Simulation summary

r2SCAN meta-GGA gives NaMgAlCl6 (space group P-31c) an average Na Bader charge of 0.90 e, an average Mg Bader charge of 1.74 e, an average Al Bader charge of 2.48 e and an average Cl Bader charge of -0.85 e.